## Al₂NP (R3m, #160)
SCAN results
E_form: -0.8 eV atom⁻¹

## PbSn₂Te₃ (P3̄m1, #164)
SCAN results
remark: doubtful: it includes the strain energy of another functional's geometry
E_form: -0.3 eV atom⁻¹

## Hf₃NbO₈ (P4̄m2, #115)
SCAN results
remark: doubtful: it includes the strain energy of another functional's geometry
E_form: -3.5 eV atom⁻¹

## In2Ga2NSb3 (R-3m)
r²SCAN results
E_form: 0.2 eV atom⁻¹

## HgFeC4N4S4 (I-4)
PBEsol results
E_form: 0.2 eV atom⁻¹

## LaPd₃Ni₂ (P6/mmm, #191)
LDA results
remark: doubtful: it includes the strain energy of another functional's geometry
E_form: -0.4 eV atom⁻¹

## ZnV₂O₆ (Amm2, #38)
LDA results
remark: doubtful: it includes the strain energy of another functional's geometry
E_form: -2.3 eV atom⁻¹

## MgPtSn (F4̄3m, #216)
PBEsol results
E_form: -0.7 eV atom⁻¹